C14 CrBe2 (absolute temperature 600 K) was studied in r2SCAN, where its lattice thermal conductivity κ_L equals 18 W/m·K, its isotopically pure κ_ph equals 18 W/m·K, its κ_L at 100 nm grain size equals 12 W/m·K, its thermal diffusivity of the lattice equals 4.6 mm²/s, its isochoric heat capacity per unit volume equals 3.94 MJ/(m³ K) and its mode-heat-capacity-weighted average anharmonic linewidth as a percentage of frequency equals 0.90.

N-type carriers in Ca1 Mg2 O12 S3 in No. 176 was studied in HSE06 + spin-orbit coupling, where its S (300 K, doping 1e+18 cm⁻³) equals -432 uV/K, its S (300 K, doping 1e+19 cm⁻³) equals -239 uV/K, its S (300 K, doping 1e+20 cm⁻³) equals -84 uV/K and its S (300 K, doping 1e+21 cm⁻³) equals -16 uV/K.

Within r2SCAN+U, Co1 Nb1 O4 in No. 12 (absolute temperature 600 K) is found to have a 3rd-order/2nd-order force ratio in percent for thermal displacements with classical statistics of 18, a four-phonon share of heat-carrying phonon scattering in per cent of 6 and a percentage of lattice thermal conductivity from wave-like tunnelling of 4.

O4 S1 Te1 in No. 46 was studied in r2SCAN, where its pressure derivative of the highest mode frequency equals 7.0 cm-1/GPa, its mode Grüneisen parameter of the highest-frequency phonon equals 0.21, its minimum phonon Gruneisen parameter with a low-frequency cutoff of 50 cm-1 equals -0.02 and its B_0 equals 29 GPa.

Within r2SCAN, Ba1 O3 Pd1 in No. 186 is found to have an electronic dielectric constant of 5.30, an ionic permittivity of 9.70, a real part of the refractive index of 2.30, a birefringence Δn of 0.677, a R (below E_g) of 0.155 and an optical polarizability of 10.6 Å³ per formula unit.

Within r2SCAN+rVV10, ScI3 (scandium iodide) in No. 148 is found to have a F_vib(50 K) of 18 meV per atom, a F_vib(100 K) of 10 meV per atom, a F_vib(200 K) of -21 meV per atom, a F_vib(298 K) of -64 meV per atom, a F_vib(600 K) of -239 meV per atom and a F_vib(1000 K) of -530 meV per atom.

N-type carriers in ordered Ge0.1875Si0.8125 in No. 1 was studied in r2SCAN + spin-orbit coupling (remark: The undoped crystal's own electrons and holes change the coefficient by 10 μV/K or more up to 10¹⁹ per cm³ at 900 K, and the second set's often at heavier doping and lower temperature too. Those values hang on the gap, and on giving electrons and holes the same relaxation time. r2SCAN usually makes a gap too narrow. HSE06 gives these bands a gap of 1.07 eV), where its S (600 K, doping 1e+18 cm⁻³) equals -588 uV/K, its S (600 K, doping 1e+19 cm⁻³) equals -395 uV/K, its S (600 K, doping 1e+20 cm⁻³) equals -206 uV/K and its S (600 K, doping 1e+21 cm⁻³) equals -71 uV/K.

Within HSE06 + spin-orbit coupling, half-Heusler NbIrSn is found to have an intrinsic carrier concentration n_i at T = 900 K of 8e+16 cm⁻³.

Within r2SCAN+rVV10, ordered In0.875Al0.125P in No. 216 (absolute temperature 300 K) is found to have a median free path of the heat carriers of 470 nm, a median speed of heat-carrying phonons of 2.3 km s⁻¹ and a median τ_ph (heat carriers) of 170 ps.

N-type carriers in Bi2 Ca2 O1 Sr2 in No. 139 was studied in HSE06 + spin-orbit coupling, where its S (900 K, doping 1e+18 cm⁻³) equals -425 uV/K, its S (900 K, doping 1e+19 cm⁻³) equals -282 uV/K and its S (900 K, doping 1e+20 cm⁻³) equals -124 uV/K.

Fe10 O11 in No. 2 was studied in r2SCAN+U, where its average vibrational frequency of the iron atoms equals 205 cm-1 and its average vibrational frequency of the oxygen atoms equals 387 cm-1.

La4VOSe6 in P63mc (at 600 K) was studied in r2SCAN, where its phonon thermal conductivity along the a axis equals 0.47 W/m·K, its κ_L,b equals 0.47 W/m·K and its κ_lat (c axis) equals 0.59 W/m·K.

Within r2SCAN, BeP2O6 in C2221 (remark: has imaginary modes) is found to have a wavenumber of the most imaginary phonon mode of -27 cm-1, a highest phonon frequency ω_max of 1419 cm-1 and a highest zone-centre LO frequency of 1419 cm-1.

Cr1 In1 O6 W1 in No. 163 was studied in r2SCAN+U and HSE06, where its electronic dielectric constant equals 4.80, its ionic permittivity equals 16.3, its real part of the refractive index equals 2.19, its birefringence Δn equals 0.228, its R (below E_g) equals 0.139 and its optical polarizability equals 13.6 Å³ per formula unit.

Within r2SCAN+rVV10, MgCd2Te3 in Cc is found to have an average vibrational frequency of the magnesium atoms of 229 cm-1, an average vibrational frequency of the cadmium atoms of 94 cm-1 and an average vibrational frequency of the tellurium atoms of 103 cm-1.

Within r2SCAN+rVV10, ordered SrSe0.2S0.8 in No. 12 is found to have a S a-axis RMS displacement at 298 K of 0.092 Å, a u_rms(S) along b at 298 K of 0.092 Å and a S c-axis RMS displacement at 298 K of 0.092 Å.